TaNb2W2 (Cmcm), dilute Sr solute / r²SCAN / dilute heat of solution of Sr: 4.93 eV / Sr solution enthalpy at saturation: 4.93 eV / ΔV per Sr atom: 10.5 Å³